Computed values

Calculations on the (0001) surface of BaPb3 [R-3m] (14.3 Å film) with r2SCAN (remark: doubtful) yield an average DOS within approximately ±0.2 eV of the Fermi level of 0.480 states/eV per atom.
Calculations on the (10-10) Sc2MgB6 surface [P6/mmm] (d_slab = 4.7 Å) with r2SCAN yield an average DOS within approximately ±0.2 eV of the Fermi level of 0.456 states/eV per atom.
Calculations on a neutral Mg antisite on the Pt site (Mg_Pt) in AgPdPtMg [Pmmm] (32-atom simulation cell) with HSE06 yield an average DOS within approximately ±0.4 eV of the Fermi level of 0.233 states/eV per atom.
With HSE06, we obtain for a (10-11)-cut slab of Mo2W3Ta2 (about 11 Å thick, orientation given in the ordered crystal's axes, with titanium in place of the outermost tantalum) a WF of 3.8 eV.
With HSE06, we obtain for Ta2Bi4O11 [P-1] a computed width of the largest electronic gap close to EF of 4.111 eV and a computed E_gap (HOMO-LUMO) of 4.111 eV.
With HISS, we obtain for a neutral Hg antisite on the Ca site (Hg_Ca) in HgCa2Br6 [C2/m] (27-atom simulation cell) a computed width of the largest electronic gap close to EF of 3.426 eV and a computed E_gap (HOMO-LUMO) of 3.426 eV.
With PBEsol, we obtain for Pb incorporated on the Cu sublattice (Pb_Cu) in chalcopyrite copper gallium telluride (substitution level 1/8) a computed E_gap (HOMO-LUMO) of 0.000 eV.
Calculations on the (11-20) Al5Ni2Rh2Ir surface [R3m] (d_slab = 8.3 Å) with HSE06 (remark: doubtful: it includes the strain energy of another functional's geometry) yield a γ_surf of 1.8 J/m^2.
Calculations on the (1 0 0) CuRbO2 surface [Cmcm] (d_slab = 4.9 Å) with vdW-DF3-opt2 yield an E_vac − E_VBM of 3.2 eV.
With PBEsol, we obtain for the (10-10) surface of ThPtIn [P-62m] (6.5 Å film) an average DOS within approximately ±0.2 eV of the Fermi level of 1.235 states/eV per atom.
Calculations on W incorporated on the Mo sublattice (W_Mo) in Mo2Y2O7 pyrochlore (substitution level 1/8) with HSE06 yield a total magnetic moment per cell of 16 μ_B and a largest local spin magnetic moment μ_spin of 1.670 μ_B.
Calculations on ZnCu2SiSTe3 [Cm] with HISS+SOC yield a computed width of the largest electronic gap close to EF of 1.436 eV and a computed E_gap (HOMO-LUMO) of 1.436 eV.